Calculated properties

optB88-vdW on rev-vdW-DF2 geometries run on bare Co(0001), ordered monolayer of the phosphonic acid C12H27O3P (R-PO(OH)2 → RPO3H* + ½ H2, R = dodecyl), 3.81 molecules per nm², 1 per cell (remark: not checked against measurements; uncertain by about 0.2 μB) finished: change in the ferromagnetic slab's spin moment on coating = 0.1 μB per molecule